A freestanding sheet of Bi$_2$OS$_2$ was studied in DFT (r2SCAN), where its lattice parameter a equals 3.950 Å and its height difference Δz between the highest and lowest atoms equals 11.11 Å.